Simulation summary

DFT-PBEsol gives hexagonal LaRh3Al2 intermetallic (space group P6/mmm, hexagonal) a formation enthalpy of -0.9 eV atom⁻¹. PET-OMat-S (machine-learned potential) gives rhombohedral zinc silicon nitride (space group R-3m, rhombohedral) a formation enthalpy of -0.4 eV atom⁻¹.